Computed values

RPBE//rev-vdW-DF2 gives cleavage of CO$_{2}$* into CO* and O* on Ru(0001) with 9.8 CO per nm² preadsorbed (1.02 nm² cell) (remark: the barrier may be too high, as the path starts above the reactants' lowest state; the reactant is unbound in this method, so this means little) a forward activation barrier from the adsorbed reactant of 1.23 eV.

r2SCAN+rVV10//rev-vdW-DF2 predicts that the reaction Al(Me-amd)I2* → AlI2* + Me-amd* on Al-terminated θ-CuAl2(001) (Me-amd: N,N'-dimethylacetamidinate) (remark: the same calculation in rev-vdW-DF2 missed its lab check; only an estimate, as no saddle converged) has a forward activation barrier from the adsorbed reactant of 0.72 eV and a transition-state level on the energy profile, with the gas-phase reactant as zero of -1.60 eV.

rev-vdW-DF2 gives conversion of the ring species cyclo[CCHCHCHCHCH]* to cyclo[CCCHCHCHCH]* with release of H* onto Rh(211) (remark: this method missed its lab check) a forward activation barrier from the adsorbed reactant of 0.75 eV.

rev-vdW-DF2 predicts that the dissociation step *Ir(CO)$_{4}$ → *Ir(CO)$_{3}$ + *CO on the (111) facet of Ir (remark: this method missed its lab check; a ligand is bound by another atom than usual) has a forward activation barrier from the adsorbed reactant of 0.08 eV.

rev-vdW-DF2 predicts that the reaction MoH2* → MoH* + H* on Mo/N-terminated β-Mo2N(001) (remark: this method missed its lab check) has a forward activation barrier from the adsorbed reactant of 0.70 eV.

r2SCAN+rVV10//rev-vdW-DF2 predicts that MoO$_{2}$Br$_{2}$* dissociation to MoO$_{2}$Br* + Br* on Br/Mo(110) with an initial coverage of 3.6 Br atoms/nm² (1.12 nm² cell) (remark: the same calculation in rev-vdW-DF2 missed its lab check on clean surfaces' barriers; the layer rearranges into a higher form than its reference, and a lower one may exist; it may split as it lands; the saddle has no imaginary mode on a rigid slab) has a forward activation barrier from the adsorbed reactant of 0.51 eV.

RPBE//rev-vdW-DF2 gives CH$_{2}$N_ads → HCN_ads + H_ads on silicon-terminated TaSi$_{2}$(10$\bar{1}$2) (remark: the surface itself rearranges) a forward activation barrier from the adsorbed reactant of 1.52 eV.

optB88-vdW//rev-vdW-DF2 gives the surface reaction TiF* → Ti* + F* on the Si/Ti-terminated Ti$_{5}$Si$_{3}$(0001) surface (remark: the same calculation in rev-vdW-DF2 missed its lab check) a forward activation barrier from the adsorbed reactant of 0.73 eV.

RPBE//rev-vdW-DF2 gives the surface reaction AlHF* → AlH* + F* on the Al-terminated γ-TiAl(110) surface a forward activation barrier from the adsorbed reactant of 0.46 eV.

r2SCAN+rVV10//rev-vdW-DF2 gives the reaction Mo(Cp)* → Mo(cyclo[CCHCHCHCH])* + H* on Si-terminated tetragonal MoSi2(112) (remark: the same calculation in rev-vdW-DF2 missed its lab check) a forward activation barrier from the adsorbed reactant of 2.23 eV.

optB88-vdW//rev-vdW-DF2 predicts that the reaction CH2CHCHC* → CHCHCHC* + H* on Si-terminated tetragonal WSi2(112) (remark: the same calculation in rev-vdW-DF2 missed its lab check; the surface itself rearranges) has a forward activation barrier from the adsorbed reactant of 1.46 eV.

r2SCAN+rVV10//rev-vdW-DF2 predicts that the reaction Co(Me-amd)* → Co* + Me-amd* on Al/Co-terminated CoAl(110) (Me-amd: N,N'-dimethylacetamidinate) (remark: the same calculation in rev-vdW-DF2 missed its lab check; the energy of spin polarization is rev-vdW-DF2's; the program warned about an electronic state; may be too high, as its change with spin is borrowed; the slab's lower magnetic state isn't used) has a forward activation barrier from the adsorbed reactant of 0.48 eV.

rev-vdW-DF2 predicts that the reaction TiCpNCl* → TiCpCl* + N* on N/Ti-terminated TiN(100) (remark: this method missed its lab check) has a forward activation barrier from the adsorbed reactant of 2.51 eV.

RPBE//rev-vdW-DF2 gives the surface reaction CH$_{2}$NC(CH$_{3}$)NC_ads → CHNC(CH$_{3}$)NC_ads + H_ads on single-crystal Ni(111) a forward activation barrier from the adsorbed reactant of 0.67 eV.

r2SCAN+rVV10//rev-vdW-DF2 predicts that the reaction CoCl2* → CoCl* + Cl* on Co/Si-terminated CoSi2(110) (remark: the same calculation in rev-vdW-DF2 missed its lab check; it probably has a faster way to split) has a forward activation barrier from the adsorbed reactant of 0.10 eV and a transition-state level on the energy profile, with the gas-phase reactant as zero of -2.84 eV.

rev-vdW-DF2 predicts that scission of surface-bound CH$_{3}$CH(CH$_{2}$)NC(CH$_{3}$)NCH(CH$_{3}$)CH$_{3}$ into surface-bound CH$_{3}$CH(CH$_{3}$)NC(CH$_{3}$)N and CH$_{3}$CHCH$_{2}$ on the Al/Ni termination of NiAl(110) (remark: this method missed its lab check) has a forward activation barrier from the adsorbed reactant of 0.75 eV.

optB88-vdW//rev-vdW-DF2 gives dissociation of adsorbed OSiO into SiO* and O* on Si-terminated C54 TiSi$_{2}$(111) (remark: the same calculation in rev-vdW-DF2 missed its lab check; the surface itself rearranges) a forward activation barrier from the adsorbed reactant of 0.46 eV.

r2SCAN+rVV10//rev-vdW-DF2 predicts that the elementary step Pt(CH$_{3}$)* → Pt(CH$_{2}$)* + H* on the Si-terminated (011) surface of PtSi (axes b < a < c) (remark: the same calculation in rev-vdW-DF2 missed its lab check; the barrier may be too low, as DFT didn't follow the whole path) has a forward activation barrier from the adsorbed reactant of 0.78 eV.

rev-vdW-DF2 gives the reaction Si2H6* → 2 SiH3* on W(110) (remark: this method missed its lab check; an adsorbate has partly split; it probably has a faster way to split) a forward activation barrier from the adsorbed reactant of 0.62 eV.

RPBE//rev-vdW-DF2 gives the reaction Rh(acac)3* → Rh(acac)2* + acac* on Al/Rh-terminated RhAl(110) (acac: acetylacetonate) (remark: DFT didn't follow the whole path; the reactant is unbound in this method, so this means little) a forward activation barrier from the adsorbed reactant of 0.95 eV.